Simulation summary

1. a-In–Ga–Zn–O with cation ratio In:Ga:Zn = 5:1:6, O atom (bonded to 1 In, 1 Ga and 2 Zn at 1.86 to 2.25 Å), pristine, quenched model 7: r2SCAN with semicore states (remark: such values missed their lab check; a learned potential made the glass; the sign means little, as η is near 1) quadrupole coupling C_Q of ¹⁷O 3.77 MHz
2. amorphous indium zinc oxide with an atomic In:Zn ratio of 1:3, O atom (neighbours Zn at 1.99 Å (which has 4 O), Zn at 2.00 Å (4 O), Zn at 2.06 Å (4 O), In at 2.20 Å (4 O); 2.74 Å from the defect) at an O vacancy (charge +2; the missing O was bonded to 1 In and 3 Zn; nearest metals Zn at 2.3 Å, Zn at 2.3 Å, Zn at 2.5 Å, In at 2.5 Å and Zn at 3.1 Å): r2SCAN meta-GGA (remark: such values missed their lab check; a learned potential made the glass; includes a lasting rearrangement of the glass) quadrupole coupling C_Q of ¹⁷O 4.05 MHz, field-gradient asymmetry η 0.43
3. amorphous indium zinc oxide with an atomic In:Zn ratio of 2:1, O atom (bonded to 4 In; 2.43 Å from the defect) at interstitial H (charge +1; as a hydroxyl; nearest metals Zn at 2.5 Å, In at 2.6 Å, In at 2.6 Å, Zn at 2.7 Å and In at 2.8 Å): r2SCAN meta-GGA (remark: such values missed their lab check; a learned potential made the glass; the sign means little, as η is near 1) quadrupole coupling C_Q of ¹⁷O 1.59 MHz, field-gradient asymmetry η 0.91
4. a-In–Ga–Zn–O with cation ratio In:Ga:Zn = 1:2:1, O atom (bonded to 1 In, 1 Ga and 1 Zn at 1.81 to 2.10 Å), pristine, quenched model 8: r2SCAN with semicore states (remark: such values missed their lab check; a learned potential made the glass; the sign means little, as η is near 1) quadrupole coupling C_Q of ¹⁷O 3.25 MHz
5. amorphous In-Zn oxide (In:Zn = 1:2), O atom (bonded to 1 In and 3 Zn; 3.62 Å from the defect) at interstitial H (charge +1; as a hydroxyl; nearest metals Zn at 2.5 Å, Zn at 2.6 Å, Zn at 2.6 Å, Zn at 2.7 Å and Zn at 2.9 Å): r2SCAN meta-GGA (remark: such values missed their lab check; a learned potential made the glass) quadrupole coupling C_Q of ¹⁷O -1.97 MHz, field-gradient asymmetry η 0.48
6. a-In–Ga–Zn–O with cation ratio In:Ga:Zn = 10:1:1, O atom (bonded to 3 In; 3.79 Å from the defect) at interstitial H (charge +1; as a hydroxyl; nearest metals In at 2.5 Å, In at 2.6 Å, In at 2.6 Å, In at 2.7 Å and In at 3.2 Å): r2SCAN meta-GGA (remark: such values missed their lab check; a learned potential made the glass) quadrupole coupling C_Q of ¹⁷O 5.28 MHz, field-gradient asymmetry η 0.67
7. amorphous indium gallium oxide with an atomic In:Ga ratio of 2:1, O atom (bonded to 2 In and 1 Ga; 2.38 Å from the defect) at interstitial H (charge -1; as a hydroxyl; nearest metals Ga at 2.4 Å, In at 2.7 Å, In at 2.8 Å, Ga at 2.8 Å and In at 3.0 Å): HSE06 on r2SCAN geometries (remark: such values missed their lab check; a learned potential made the glass; it may ionize in a larger cell; metals trap two of the electrons, and in HSE06 such forms are almost never as stable as charge +1) quadrupole coupling C_Q of ¹⁷O 4.09 MHz
8. amorphous indium zinc oxide with an atomic In:Zn ratio of 1:5, O atom (bonded to 1 In and 3 Zn; 3.45 Å from the defect) at an O vacancy (charge 0; the missing O was bonded to 1 In and 3 Zn; nearest metals Zn at 1.6 Å, Zn at 2.1 Å, Zn at 2.3 Å, In at 2.6 Å and Zn at 3.3 Å): LAK on r2SCAN geometries (remark: such values missed their lab check; a learned potential made the glass; the sign means little, as η is near 1) quadrupole coupling C_Q of ¹⁷O 2.07 MHz